First-principles data

Al₂C₂Nb₃Zr in P3m1 by r2SCAN -> nearest neighbours (Nb–C) 2.19 Å, nearest neighbours (Zr–C) 2.27 Å, nearest neighbours (Nb–Al) 2.87 Å
GeLiS₃Sc in P2₁/m by r²SCAN+rVV10 -> hole mass (at 2° from c) 1.0 m_e, hole mass (along b) 1.1 m_e, hole mass (at 2° from the normal to the bc plane) 10 m_e
CoPd₅Se in P4/mmm by r2SCAN -> shear modulus 49.9 GPa, Young's modulus 135 GPa, Poisson ratio 0.35, density 10.2 g/cm³, hydrostatic bulk modulus 152 GPa, universal anisotropy index 0.39
La2Pt3AuSi4 in P-4m2 by r2SCAN -> plasma frequency 4.81 eV, rms Fermi velocity 6.50 ×10⁵ m/s, resistivity times mean free path 14.1 ×10⁻¹⁶ Ω m², lowest plasma frequency 3.36 eV, highest plasma frequency 5.39 eV, resistivity times mean free path along best axis 11.6 ×10⁻¹⁶ Ω m²
La5AuSi2 in I4/mcm by r2SCAN -> electrons per atom (filled shells, Si 3p) 2.8, band centre from the Fermi level (filled shells, Si 3p) -2.09 eV
InSn₂Y₂ in P4/mbm by r2SCAN -> reflectance (450 nm) 58 %, reflectance (550 nm) 51 %, reflectance (633 nm) 52 %, reflectance (650 nm) 54 %
Bi₈La₁₀O₂₇ in P1 by r2SCAN -> electron mass (along a) 0.40 m_e
CoIr₅W₂ in Amm2 by r2SCAN -> calculated band gap 0.0 eV